Calculated properties

Formula & Symmetry & Case & Functional & Remark & Surface formation energy [J/m^2] \\
\hline
rock-salt SrTe & Fm-3m & (110) surface, 11.9 Å film & WC & - & 0.7 \\
indium gallium phosphide InGa2P3 & I-4m2 & (100) slab, 7.9 Å thick & PET-OMAD-S (machine-learned potential) & - & 0.8 \\
hafnium nickel arsenide HfNi4As2 & P42/mnm & (001) slab, 9.4 Å thick & PET-OMat-S (machine-learned potential) & - & 1.5 \\
(11-20)-oriented WC-type NbN surface & - & 8.8 Å thick & rev-vdW-DF2 & doubtful: it includes the strain energy of another functional's geometry & 3.3 \\
barium zinc arsenide Ba3Zn2As4 & C2/m & (010) slab, 9.0 Å thick & PBE+D3(BJ) & doubtful: it includes the strain energy of another functional's geometry & 0.8 \\
barium nitride BaN2 & C2/c & (010) slab, 8.7 Å thick & PET-MAD-S 1.6 (machine-learned potential) & - & 0.7 \\
silver aluminum sulfide AgAlS2 & P3m1 & (11-20) slab, 8.7 Å thick & DFT (PBEsol) & - & 0.5 \\
(010)-oriented AgGaAsBr surface & Cc & 4.2 Å thick & DFT (PBEsol) & - & 0.2 \\
sinoite (Si2N2O) & - & (110) slab, 18.8 Å thick & PBE+D4 & doubtful: it includes the strain energy of another functional's geometry & 2.1 \\
scandium oxide Sc2O3 & C2/m & (100) slab, 11.3 Å thick & DFT (PBE) & doubtful: it includes the strain energy of another functional's geometry & 1.0 \\
(100)-oriented GeSiO4 surface & Cmmm & 6.1 Å thick & SCAN & doubtful: it includes the strain energy of another functional's geometry & 1.1 \\
RuNiCu3 intermetallic & I4mm & (110) slab, 7.1 Å thick & DFT (PBEsol) & - & 2.3 \\
(001)-oriented arsenopyrite-type CoSb2 surface & - & 11.7 Å thick & PET-OMat-S (machine-learned potential) & - & 0.7 \\
NaLiGa2Te4 & I-4 & (100) surface, 13.5 Å film & r2SCAN meta-GGA & doubtful: it includes the strain energy of another functional's geometry & 0.3 \\
rubidium yttrium sulfide RbYS2 & R-3m & (11-20) slab, 6.1 Å thick & DFT (PBE) & - & 0.7 \\
RhCo intermetallic & R-3m & (11-20) slab, 4.0 Å thick & DFT (PBE) & - & 2.2 \\
(11-20)-oriented In2AsSb surface & P3m1 & 4.4 Å thick & RPBE & doubtful: it includes the strain energy of another functional's geometry & 0.2 \\
(100)-oriented ferroelectric orthorhombic HfO2 surface & - & 10.5 Å thick & DFT (PBEsol) & - & 1.5 \\
(11-20)-oriented Ga2CO surface & P3m1 & 9.9 Å thick & PBE+D3 & doubtful: it includes the strain energy of another functional's geometry & 1.5 \\
TaNbC2 & R-3m & (11-20) surface, 4.7 Å film & DFT-LDA & - & 3.8 \\
tantalum niobium sulfide TaNb3S8 & Cmmm & (100) slab, 12.7 Å thick & DFT (PBEsol) & - & 0.5 \\
altaite (PbTe) & - & (001) slab, 9.7 Å thick & PET-OMat-S (machine-learned potential) & - & 0.2 \\
(100)-oriented Ga5P2As2Sb surface & I-4m2 & 6.0 Å thick & DFT (PBEsol) & - & 0.7 \\
(110)-oriented Cd2SSe surface & P4/mmm & 13.8 Å thick & PET-MAD-S 1.6 (machine-learned potential) & - & 0.3 \\